With r2SCAN with HSE06 band edges, we obtain for antisite Zr on the Hf sublattice in Ca₃HfZr₂N₆ (space group C2/m, No. 12) (in the growth that favours it most) a defect formation energy E^f for a mid-gap Fermi level of -0.01 eV.
Calculations on Y₈PtAu₂ (space group C2/m, No. 12) with r²SCAN yield an electronic DOS g(EF) of 0.64 per eV per atom and a band-structure Sommerfeld coefficient γ_band of 16.6 mJ/(mol K²).
With r2SCAN with spin–orbit coupling, we obtain for YFe₄Si₂ (space group Pnnm, No. 58) an Y orbital moment for magnetization along the b axis of -0.009 μ_B, a Si orbital moment for magnetization along the b axis of -0.003 μ_B, an Y orbital moment for magnetization along the a axis of -0.011 μ_B and a Si orbital moment for magnetization along the a axis of -0.002 μ_B.
Calculations on LaCo2Cu (space group R3m) with r2SCAN with spin–orbit coupling yield a magnetocrystalline anisotropy constant of -0.93 MJ/m³ and a magnetocrystalline anisotropy energy of -0.21 meV per magnetic atom.
Calculations on ZrTi₂Fe (space group P4/mmm, No. 123) with r²SCAN yield a Curie temperature (Tc) of 627 K, a T_ord (mean field) of 862 K, a Curie–Weiss temperature of 862 K and a magnon bandwidth W of 467 meV.
Calculations on BeTe (space group F-43m) with r²SCAN (remark: signs depend on the cell's orientation) yield a 41 component of the linear electro-optic tensor r of 0.08 pm/V.
With HSE06, we obtain for a randomly mixed alloy of Ba₀.₇₅Sr₂.₂₅GeO (space group Pnma, No. 62) a computed bandgap energy of 0.62 eV.
With r²SCAN, we obtain for gold-197 Mössbauer spectra of Ba₈Ag₂Au (space group C2/m, No. 12) a quadrupole splitting ΔEQ of Au of -1.40 mm/s, an Au-site Vzz of -11.7 ×10²¹ V/m² and a (Vxx − Vyy)/Vzz at the Au site of 0.89.
Calculations on Cu₂PtSi (space group Immm, No. 71) with r²SCAN yield a Pt-site Vzz of -23.1 ×10²¹ V/m² and a (Vxx − Vyy)/Vzz at the Pt site of 0.42.
With r2SCAN with spin–orbit coupling, we obtain for holes in the valence band of SrCa₂Te₃ (space group P3̄m1, No. 164) a Seebeck coefficient α for a doping density of 1e+21/cm³ at 600 K of 46 uV/K.
With r²SCAN, we obtain for CaTa₂Ir₂ (space group I4/mmm, No. 139) an Ir-site Vzz of -25.5 ×10²¹ V/m², a (Vxx − Vyy)/Vzz at the Ir site of 0.00, a modulus of the iridium nuclear quadrupole coupling e²Qq/h of 504 MHz and a highest pure quadrupole resonance frequency of iridium of 252 MHz.
With r2SCAN with spin–orbit coupling, we obtain for electron transport in InAl₃Te₄ (space group P6₃mc, No. 186) (remark: The undoped crystal's own electrons and holes change the coefficient by 10 μV/K or more up to 10¹⁸ per cm³ at 900 K, and the second set's often at heavier doping and lower temperature too. Those values hang on the gap, and on giving electrons and holes the same relaxation time. r2SCAN usually makes a gap too narrow. HSE06 gives these bands a gap of 1.27 eV) a (S²σ/τ)_max at room temperature subject to abs(S) ≥ 100 μV/K of 15 ×10¹⁰ W/(m K² s).
With r2SCAN with spin–orbit coupling, we obtain for BaAcMnS4 (space group Cmcm) a Mn orbital moment for magnetization along the b axis of 0.007 μ_B and an orbital contribution to the Mn magnetic moment with spins oriented along the c axis of 0.005 μ_B.
With r²SCAN, we obtain for ScPt₂Cu (space group Pmmm, No. 47) a Pt-site Vzz of -14.0 ×10²¹ V/m² and a (Vxx − Vyy)/Vzz at the Pt site of 0.97.
With r2SCAN with spin–orbit coupling, we obtain for V₆Cr₅Mn (space group Immm, No. 71) a Mn orbital moment for magnetization along the a axis of 0.010 μ_B and an orbital contribution to the Mn magnetic moment with spins oriented along the c axis of 0.010 μ_B.
Calculations on YIn(PO4)2 (space group I-4m2) with r²SCAN (remark: signs depend on the cell's orientation) yield a second-order non-linear optical coefficient d31 of 0.06 pm/V.